DFT results

We ran r²SCAN+rVV10 on wolframite-type NiMoO4 (ε_biax = -2% in the (001) plane) (remark: not the ground state) and found that its cell volume per atom is 10.1 Å^3/atom.

When orthorhombic Hf4Zr2TiCrN4 (space group Imm2) is calculated with DFT (PBEsol), the cell volume per atom is 14.1 Å^3/atom.

When F (space group I4/m) (at 1 GPa) is calculated with rVV10, the cell volume per atom is 13.9 Å^3/atom.

We ran r2SCAN meta-GGA on orthorhombic ScAgZnSn (space group Pmmm) and found that its cell volume per atom is 19.2 Å^3/atom.